HSE06 on r2SCAN geometries run on amorphous In-Zn-O with In:Zn = 1:3, Zn atom (bonded to 4 O at 1.90 to 2.13 Å), no defects, quench #5 (remark: such values missed their lab check; a learned potential made the glass) finished: quadrupole coupling C_Q of ⁶⁷Zn = 26.2 MHz
LAK on r2SCAN geometries run on amorphous Ga-Zn-O with Ga:Zn = 1:5, Zn atom (bonded to 4 O; 3.07 Å from the defect) at an O vacancy holding two H (charge 0; as two H on metals; the missing O was bonded to 1 Ga and 3 Zn; nearest metals Ga at 1.6 Å, Zn at 2.1 Å, Zn at 2.2 Å, Zn at 3.0 Å and Zn at 3.5 Å) (remark: such values missed their lab check; a learned potential made the glass; includes a lasting rearrangement of the glass) finished: quadrupole coupling C_Q of ⁶⁷Zn = 16.5 MHz
r²SCAN run on amorphous In-Zn-O with In:Zn = 1:5, Zn atom (bonded to 4 O at 1.92 to 1.98 Å), no defects, quench #6 (remark: such values missed their lab check; a learned potential made the glass) finished: quadrupole coupling C_Q of ⁶⁷Zn = -8.2 MHz, field-gradient asymmetry η = 0.63
LAK on r2SCAN geometries run on amorphous In-Zn-O with In:Zn = 1:1, Zn atom (bonded to 5 O; 2.32 Å from the defect) at interstitial H (charge -1; as a hydroxyl; nearest metals In at 2.2 Å, Zn at 2.3 Å, Zn at 2.3 Å, Zn at 2.5 Å and Zn at 2.8 Å) (remark: such values missed their lab check; a learned potential made the glass; it may ionize in a larger cell; metals trap two of the electrons, and in HSE06 such forms are almost never as stable as charge +1) finished: quadrupole coupling C_Q of ⁶⁷Zn = 17.2 MHz
HSE06 on r2SCAN geometries run on amorphous 2:1:3 indium-gallium-zinc oxide, Zn atom (neighbours O at 1.84, 1.85 and 1.96 Å; nearest metal In at 3.03 Å; 2.2 Å from the defect) at an O vacancy (charge +2; the missing O was bonded to 1 Ga and 3 Zn; nearest metals Zn at 2.2 Å, Ga at 2.2 Å, Zn at 2.2 Å, Zn at 2.6 Å and Ga at 3.2 Å) (remark: such values missed their lab check; a learned potential made the glass; includes a lasting rearrangement of the glass) finished: quadrupole coupling C_Q of ⁶⁷Zn = 58.8 MHz, field-gradient asymmetry η = 0.46
LAK on r2SCAN geometries run on melt-quenched amorphous InGaZnO₄ (quench rate 270 K/ps), Zn atom (bonded to 4 O and 1 H; to 4 O without the defect; 1.88 Å from the defect) at an O vacancy with one H 2.1 Å away (charge -1; as H on metal; the missing O was bonded to 1 Ga and 3 Zn; the metals nearest to the vacant site are Ga at 1.7 Å, Zn at 1.8 Å, Zn at 2.0 Å, Zn at 2.6 Å and Zn at 2.7 Å) (remark: such values missed their lab check; a learned potential made the glass; it may ionize in a larger cell; metals trap two of the electrons, and in HSE06 such forms are almost never as stable as charge +1; includes a lasting rearrangement of the glass) finished: quadrupole coupling C_Q of ⁶⁷Zn = -21.6 MHz
LAK on r2SCAN geometries run on amorphous 1:1:2 indium-gallium-zinc oxide, Zn atom (bonded to 4 O; 3.81 Å from the defect) at an O vacancy (charge +2; the missing O was bonded to 1 Ga and 3 Zn; nearest metals Zn at 1.7 Å, Zn at 2.4 Å, Ga at 2.4 Å, Zn at 3.0 Å and Ga at 3.3 Å) (remark: such values missed their lab check; a learned potential made the glass; includes a lasting rearrangement of the glass) finished: quadrupole coupling C_Q of ⁶⁷Zn = -13.9 MHz
LAK on r2SCAN geometries run on amorphous Ga-Zn-O with Ga:Zn = 1:1, Zn atom (bonded to 4 O; to 5 O without the defect; 2.15 Å from the defect) at an O vacancy (charge +2; the missing O was bonded to 2 Ga and 2 Zn; nearest metals Ga at 1.8 Å, Ga at 2.0 Å, Zn at 2.1 Å, Zn at 2.6 Å and Zn at 3.4 Å) (remark: such values missed their lab check; a learned potential made the glass) finished: quadrupole coupling C_Q of ⁶⁷Zn = 25.5 MHz